Compound & Symmetry & System & Method & Result \\
\hline
SrPbTi$_2$O$_6$ & Fm-3m, #225 & +2% biaxial strain in (001), no Poisson relaxation & MACE-MPA-0 (machine-learned potential) & ΔE vs. the undeformed cell 11.81 meV/atom; ⟨σ$_∥$⟩ (tension positive) 7.227 GPa \\
L12 MgAg$_3$ & - & +1.5% (001) biaxial strain & MACE-MPA-0 (machine-learned potential) & ΔE vs. the undeformed cell 1.266 meV/atom; ⟨σ$_∥$⟩ (tension positive) 0.700 GPa \\
FeI$_2$ (ferrous iodide) & - & nanosheet, +2% uniaxial strain along the shortest lattice vector, other dimensions fixed & SevenNet-l3i5 (machine-learned potential) & ΔE vs. the undeformed cell 1.692 meV/atom; 2D uniaxial stress σ (positive in tension) -0.207 N/m \\
ZnSn$_2$GeO$_4$ & Cm, #8 & -1.2% (100) biaxial strain & MACE-MPA-0 (machine-learned potential) & ΔE vs. the undeformed cell 2.102 meV/atom; ⟨σ$_∥$⟩ (tension positive) -1.684 GPa \\
Na$_3$BS$_3$ (sodium orthothioborate) & C2/c, #15 & sheared by +1.5% between the [001] and [010] axes & GGA-PBEsol & ΔE vs. the undeformed cell 0.139 meV/atom; shear component of the stress tensor 0.147 GPa \\
KLaTi$_2$O$_6$ & Amm2, #38 & +1% biaxial strain in (001), no Poisson relaxation & PET-OMAD-S (machine-learned potential) & ΔE vs. the undeformed cell 2.767 meV/atom; ⟨σ$_∥$⟩ (tension positive) 3.637 GPa \\
MnTe (manganese(II) telluride) & P6$_3$/mmc, #194 & sheared by +3.38% between the [0001] and [11-20] axes & MACE-MPA-0 (machine-learned potential) & ΔE vs. the undeformed cell 2.147 meV/atom; shear component of the stress tensor 0.854 GPa \\
CoPt2NiSi4 & Pm & -1% biaxial strain in the (010) plane & GGA-PBEsol & ΔE vs. the undeformed cell 1.529 meV/atom; ⟨σ$_∥$⟩ (tension positive) -2.015 GPa \\